Simulation summary

PBEsol+D3(BJ) gives a two-dimensional structure of monoclinic digallium triselenide (C2/m) (1L) a reciprocal of the direction-averaged inverse hole effective mass of 0.367 mₑ.
r2SCAN+rVV10 predicts that a two-dimensional structure of o-silicon diphosphide (Pnma) (1L) has a reciprocal of the direction-averaged inverse hole effective mass of 1.617 mₑ.
r2SCAN gives Ba2PoMnO6 (Fm-3m) (remark: not the ground state) a reciprocal of the direction-averaged inverse hole effective mass of 0.157 mₑ and a maximum local spin moment of 2.736 μB.
PBEsol gives monoclinic ordered Ga0.5Al0.5P (Cm) a reciprocal of the direction-averaged inverse hole effective mass of 0.273 mₑ.
LDA predicts that monoclinic InBiSb2Se6 (Cm) (remark: doubtful) has a reciprocal of the direction-averaged inverse hole effective mass of 0.658 mₑ.
r2SCAN gives orthorhombic PtKCsTe2 (Imm2) (remark: doubtful) a reciprocal of the direction-averaged inverse hole effective mass of 0.977 mₑ.
r2SCAN+D3(BJ) predicts that a two-dimensional structure of monoclinic AsS2 (C2) (3 layers thick) has a reciprocal of the direction-averaged inverse hole effective mass of 0.493 mₑ.
r2SCAN+rVV10 predicts that triclinic ordered IrI0.5Br2.5 (P1) has a reciprocal of the direction-averaged inverse hole effective mass of 1.802 mₑ and an IrI3–IrBr3 mixing energy (C2/m endmembers as reference) of 5.953 meV per atom.
rVV10 gives Hf3Zr2SSe9 (Cm) a reciprocal of the direction-averaged inverse hole effective mass of 0.587 mₑ, a shear modulus (VRH average) of 22.94 GPa, a Hill Young's modulus EH of 56.74 GPa and a ν_VRH of 0.237.
WC predicts that orthorhombic PdRb2O2 (Cmc21) has a reciprocal of the direction-averaged inverse hole effective mass of 2.136 mₑ.
PBEsol gives tetragonal Fe4HfGe6 (I-42m) (remark: doubtful) a reciprocal of the direction-averaged inverse hole effective mass of 1.531 mₑ.
LDA predicts that rhombohedral CdPb4S3Se2 (R3m) has a reciprocal of the direction-averaged inverse hole effective mass of 0.197 mₑ.
PBEsol gives rhombohedral Ga7N3SbAs3 (R3) (remark: doubtful: the gap is so narrow that the bands may be inverted) a reciprocal of the direction-averaged inverse hole effective mass of 0.795 mₑ.
PBEsol+U gives TiMn2O6 (P-31m) (remark: not the ground state) a reciprocal of the direction-averaged inverse hole effective mass of 1.333 mₑ and a maximum local spin moment of 2.837 μB.
HSE06 predicts that orthorhombic BiAg2Ca2Sb (Pmc21) has a reciprocal of the direction-averaged inverse hole effective mass of 0.080 mₑ and a CaAgSb–CaAgBi mixing energy (Pnma endmembers as reference) of 1.551 meV per atom.
LDA predicts that orthorhombic AuCuRb2I2Br4 (Fmmm) has a reciprocal of the direction-averaged inverse hole effective mass of 0.377 mₑ.
r2SCAN+rVV10 predicts that a sheet of Pb2CdO2I2 (C2/m) (2 layers) has a reciprocal of the direction-averaged inverse hole effective mass of 1.101 mₑ.
r2SCAN gives CuAg3Al4O8 (R-3m) a reciprocal of the direction-averaged inverse hole effective mass of 0.973 mₑ and a CuAlO2–AgAlO2 mixing energy (R-3m endmembers as reference) of 11.62 meV per atom.
r2SCAN+SOC gives trigonal CdYCsBr6 (P312) (remark: doubtful) a reciprocal of the direction-averaged inverse hole effective mass of 2.449 mₑ.
MS1 gives a two-dimensional structure of monoclinic MoWSSe3 (P2/m) (2 layers thick) (remark: doubtful) a reciprocal of the direction-averaged inverse hole effective mass of 0.483 mₑ.
LDA gives monoclinic AlSc2InO6 (Cm) a reciprocal of the direction-averaged inverse hole effective mass of 2.916 mₑ.
PBEsol predicts that SrTiO3 (R3m) (remark: doubtful) has a reciprocal of the direction-averaged inverse hole effective mass of 1.132 mₑ.
HLE16 predicts that orthorhombic Ag2RaSiSe4 (I222) has a reciprocal of the direction-averaged inverse hole effective mass of 0.580 mₑ.
PBEsol gives tetragonal Al2TeSe4 (I4/m) a reciprocal of the direction-averaged inverse hole effective mass of 0.869 mₑ, a shear modulus (VRH average) of 22.01 GPa, a Hill Young's modulus EH of 50.57 GPa, an elastic modulus C11 of 51.57 GPa and an elastic modulus C12 of -4.36 GPa.
rVV10 predicts that monoclinic CaOCl (C2/m) (remark: doubtful) has a reciprocal of the direction-averaged inverse hole effective mass of 2.347 mₑ.
r2SCAN+rVV10 predicts that a two-dimensional structure of monoclinic Sn2ZrHf2S10 (Cm) (2 layers thick) has a reciprocal of the direction-averaged inverse hole effective mass of 0.433 mₑ.
r2SCAN+D3(BJ) gives a two-dimensional structure of orthorhombic PbAgI3 (Cmc21) (1L) (remark: doubtful: the result may have an error that comes from the set-up or the analysis) a reciprocal of the direction-averaged inverse hole effective mass of 1.030 mₑ.
LDA predicts that MgMn2O8 (P-3m1) (remark: doubtful) has a reciprocal of the direction-averaged inverse hole effective mass of 2.495 mₑ.
WC gives monoclinic Al5NAs4 (Cm) (remark: doubtful) a reciprocal of the direction-averaged inverse hole effective mass of 0.445 mₑ.
HLE16 predicts that monoclinic SrGe2I6 (C2/m) (remark: doubtful) has a reciprocal of the direction-averaged inverse hole effective mass of 1.890 mₑ.
r2SCAN+D3(BJ) predicts that Hf2ZrS4Se2 (Cm) has a reciprocal of the direction-averaged inverse hole effective mass of 0.365 mₑ.
AM05 gives tetragonal KHI2 (I4/mcm) a reciprocal of the direction-averaged inverse hole effective mass of 0.787 mₑ, a shear modulus (VRH average) of 4.07 GPa, a Hill Young's modulus EH of 10.38 GPa, an elastic modulus C11 of 15.28 GPa, an elastic modulus C12 of 9.64 GPa and an elastic modulus C13 of 3.16 GPa.